{"compound": "ordered In0.25Al0.75As", "space_group": "P-43m, No. 215", "system": "Ir_In, chemically ordered alloy", "method": "r2SCAN", "remark": "the spin is unsure", "number of unpaired electrons (q = +2)": 0.0, "number of unpaired electrons (q = +1)": 1, "Ir local moment for q = +1 (PAW sphere) [μB]": 0.41}
{"compound": "zircon (ZrSiO4)", "system": "vanadium at the Si position", "method": "r2SCAN", "number of unpaired electrons (q = +1)": 0.0, "number of unpaired electrons (q = 0)": 1, "number of unpaired electrons (q = -1)": 2, "number of unpaired electrons (q = -2)": 3, "V local moment for q = 0 (PAW sphere) [μB]": 0.89, "V local moment for q = -1 (PAW sphere) [μB]": 1.72}
{"compound": "cadmium(II) telluride", "system": "Rh_Cd", "method": "r2SCAN+rVV10", "remark": "the spin is unsure", "number of unpaired electrons (q = +2)": 1, "number of unpaired electrons (q = 0)": 3, "number of unpaired electrons (q = -1)": 2, "Rh local moment for q = +2 (PAW sphere) [μB]": 0.58, "Rh local moment for q = 0 (PAW sphere) [μB]": 1.68, "Rh local moment for q = -1 (PAW sphere) [μB]": 1.30}
{"compound": "Al4Sb3As", "space_group": "P-43m", "system": "interstitial Ru, an ordered alloy", "method": "r2SCAN+rVV10", "remark": "the spin is unsure; a lower state may be missing", "number of unpaired electrons (q = +2)": 0.0, "number of unpaired electrons (q = +1)": 1, "number of unpaired electrons (q = 0)": 2, "number of unpaired electrons (q = -1)": 1, "Ru local moment for q = +1 (PAW sphere) [μB]": 0.79, "Ru local moment for q = 0 (PAW sphere) [μB]": 1.49}
{"compound": "Mg3CdTe4", "space_group": "P-43m", "system": "Ni on Cd's site, an ordered alloy", "method": "r2SCAN+rVV10", "number of unpaired electrons (q = +1)": 3, "number of unpaired electrons (q = 0)": 2, "number of unpaired electrons (q = -1)": 1, "Ni local moment for q = +1 (PAW sphere) [μB]": 1.39, "Ni local moment for q = 0 (PAW sphere) [μB]": 1.40, "Ni local moment for q = -1 (PAW sphere) [μB]": 0.90}
{"compound": "Si2CN4", "space_group": "Aea2", "system": "Pd on Si's site", "method": "r2SCAN", "remark": "the spin is unsure", "number of unpaired electrons (q = +1)": 1, "number of unpaired electrons (q = 0)": 0.0, "number of unpaired electrons (q = -1)": 1, "number of unpaired electrons (q = -2)": 2, "number of unpaired electrons (q = -3)": 1, "number of unpaired electrons (q = -4)": 0.0}
{"compound": "ordered Ga0.125Al0.875N", "space_group": "Cm, No. 8", "system": "Ar_i, chemically ordered alloy", "method": "r2SCAN", "remark": "the spin is unsure; a lower state may be missing", "number of unpaired electrons (q = +4)": 2, "number of unpaired electrons (q = +2)": 0.0, "number of unpaired electrons (q = +1)": 1, "number of unpaired electrons (q = 0)": 0.0, "Ar local moment for q = +4 (PAW sphere) [μB]": 0.01, "Ar local moment for q = +1 (PAW sphere) [μB]": 0.11}
{"compound": "ordered In0.25Al0.75P", "space_group": "P-43m, No. 215", "system": "Sr_Al, chemically ordered alloy", "method": "r2SCAN", "number of unpaired electrons (q = 0)": 1, "number of unpaired electrons (q = -1)": 0.0, "Sr local moment for q = 0 (PAW sphere) [μB]": 0.04}
{"compound": "YAG (yttrium aluminium garnet)", "space_group": "Ia-3d, No. 230", "system": "Sr_Y", "method": "r2SCAN", "number of unpaired electrons (q = 0)": 1, "number of unpaired electrons (q = -1)": 0.0}
{"compound": "monoclinic zirconium(IV) oxide", "system": "W_i", "method": "r2SCAN", "remark": "the spin is unsure; a lower state may be missing", "number of unpaired electrons (q = -1)": 1, "number of unpaired electrons (q = -2)": 0.0}
{"compound": "Al2SbAs", "space_group": "P-4m2", "system": "Zr on Al's site, an ordered alloy", "method": "r2SCAN+rVV10", "number of unpaired electrons (q = +1)": 0.0, "number of unpaired electrons (q = 0)": 1}
{"compound": "cubic boron monophosphide", "system": "Ca_B", "method": "r2SCAN", "number of unpaired electrons (q = +1)": 0.0, "number of unpaired electrons (q = 0)": 1, "number of unpaired electrons (q = -1)": 0.0, "Ca local moment for q = 0 (PAW sphere) [μB]": 0.01}
{"compound": "orthorhombic tritantalum pentanitride", "system": "Sc_Ta, substitutional on Wyckoff letter c (multiplicity 4), nitrogen coordination number 6, mean neighbour distance 2.08 Å", "method": "r2SCAN", "number of unpaired electrons (q = +3)": 1, "number of unpaired electrons (q = +2)": 0.0, "Sc local moment for q = +3 (PAW sphere) [μB]": 0.06}
{"compound": "rhombohedral barium metatitanate", "system": "Pt_Ba", "method": "r2SCAN", "remark": "the spin is unsure", "number of unpaired electrons (q = +5)": 1, "number of unpaired electrons (q = +4)": 0.0, "number of unpaired electrons (q = +2)": 0.0, "number of unpaired electrons (q = +1)": 1, "number of unpaired electrons (q = 0)": 0.0}
{"compound": "BN", "space_group": "F-43m", "system": "Ag on B's site", "method": "r2SCAN", "remark": "the spin is unsure", "number of unpaired electrons (q = 0)": 2, "number of unpaired electrons (q = -1)": 1, "number of unpaired electrons (q = -2)": 0.0}